derived from the RPA on formation and cohesion (on r2SCAN's orbitals) predicts that Li<sub>2</sub>Sc<sub>3</sub>AsS<sub>4</sub> in R-3m has a gravimetric heat of formation (RPA, exothermic positive) of 5.211 kJ/g.